Compound	Space group	Theory	Remark	Result
SbS₂	No. 12	r2SCAN+rVV10	-	calculated density 4.42 g/cc; energy relative to competing phases 27 meV per atom; crystal binding energy relative to isolated atoms 3.22 eV atom⁻¹
WTa₆Ti	No. 166	r2SCAN+rVV10	-	calculated density 15.74 g/cc; energy relative to competing phases 53 meV per atom; crystal binding energy relative to isolated atoms 7.90 eV atom⁻¹; electronic density of states at the Fermi level N(EF) 1.23 per eV per atom
Be₄CuNb	No. 216	r2SCAN meta-GGA	-	calculated density 5.13 g/cc; energy relative to competing phases 250 meV per atom; crystal binding energy relative to isolated atoms 4.23 eV atom⁻¹; electronic density of states at the Fermi level N(EF) 0.17 per eV per atom
Li4PdCd3	I4/mmm	r2SCAN meta-GGA	-	formation energy from the elements -0.29 eV atom⁻¹
Pb₂VO₈Se₂Cl	No. 4	r2SCAN meta-GGA	-	maximum electromechanical coupling coefficient k_t² 11.0 %; highest longitudinal piezoelectric charge constant 18.1 pC/N; largest e33 over all crystal orientations 1.96 C/m²; maximum e31,f 0.61 C/m²; maximum longitudinal piezoelectric voltage coefficient 54.9 mV m/N; max. harvester FoM e31,f²/ε 2.2 GPa
TlCoTe2	P-3m1	r2SCAN+rVV10	-	calculated density 8.56 g/cc; energy relative to competing phases 59 meV per atom; crystal binding energy relative to isolated atoms 3.26 eV atom⁻¹; electronic density of states at the Fermi level N(EF) 0.29 per eV per atom
olivine-type disodium tetrafluoroberyllate	-	r2SCAN+rVV10	without LO-TO splitting	highest optical phonon frequency at Γ 866 cm⁻¹
KGe₂Br₅	No. 140	r2SCAN+rVV10	-	highest Γ-point phonon frequency without LO–TO splitting 232 cm⁻¹